When substitutional F on the C site neighboring a C vacancy defect in 4H-SiC (No. 186) (C_k–C_k site pair, M(q = 0) = 1 μ_B, M(q = -1) = 0 μ_B) is calculated with hybrid DFT (HSE06) (remark: such energies were too low in their lab check), the Eem^vert (e⁻ capture, initial q = 0) is 0.33 eV, the vertical optical transition energy for electron ionization at q = -1 is 1.57 eV, the Eem^vert (h⁺ capture, initial q = -1) is 1.57 eV and the E_opt (vertical), hole photoionization to the valence band from charge 0 is 2.81 eV. When substitutional Li on the Ga site neighboring an O vacancy defect in beta-Ga2O3 (No. 12) (CN(O site) = 3 Ga at 1.91 Å on average, CN(Ga site) = 6 O at 2.00 Å on average, total moment 1 μ_B in the -1 charge state and 0 μ_B in the -2 charge state, using the metastable structure of the -2 charge state) is calculated with DFT (r2SCAN) (remark: one charge is never the lowest (negative U); the host also self-traps holes; such energies were too low in their lab check), the Eem^vert (h⁺ capture, initial q = -2) is 0.97 eV. When substitutional C on the La site in hexagonal La2O3 (total magnetic moment 0 μB for q = -1 and 1 μB for q = -2, metastable configuration at q = -1) is calculated with DD-r²SCAN (remark: it has rearranged away from the named sites; one charge is never the lowest (negative U); the same atoms are lower as another defect; the host also self-traps holes; such values missed their lab check), the Eem^vert (h⁺ capture, initial q = -2) is 3.39 eV. When W on Hf's site next to interstitial H in HfZrO4 (Pc) (net spin 1 μB at charge -2 and 0 μB at charge -3, in a metastable form at charge -2) is calculated with hybrid DFT (HSE06) (remark: the host also self-traps holes; such energies were too low in their lab check), the Eem^vert (h⁺ capture, initial q = -3) is 3.87 eV. When substitutional C on the O site neighboring an O vacancy defect in monoclinic HfO2 (at O sites with 4 Hf neighbors (average 2.20 Å) and 3 Hf neighbors (average 2.08 Å), spin moment 0 μB in the 0 charge state and 1 μB in the -1 charge state) is calculated with DD-r²SCAN (remark: the host also self-traps holes; such values missed their lab check), the Eem^vert (h⁺ capture, initial q = -1) is 3.86 eV and the E_opt (vertical), hole photoionization to the valence band from charge 0 is 6.04 eV. When substitutional Sn on the Al site in alpha-Al2O3 (No. 167) (total spin moment of 0 μB in the +1 charge state and 1 μB in the 0 charge state) is calculated with DFT (r2SCAN) (remark: one charge is never the lowest (negative U); such energies were too low in their lab check), the Eem^vert (e⁻ capture, initial q = +1) is 0.32 eV, the vertical optical transition energy for electron ionization at q = 0 is 3.77 eV, the Eem^vert (h⁺ capture, initial q = 0) is 3.38 eV and the E_opt (vertical), hole photoionization to the valence band from charge +1 is 6.83 eV. When substitutional Ga on the Al site neighboring a N vacancy defect in wurtzite AlN (No. 186) (total spin moment of 1 μB in the +2 charge state and 0 μB in the +1 charge state) is calculated with hybrid DFT (HSE06) (remark: such energies were too low in their lab check), the Eem^vert (e⁻ capture, initial q = +2) is 3.54 eV and the E_opt (vertical), hole photoionization to the valence band from charge +2 is 2.05 eV.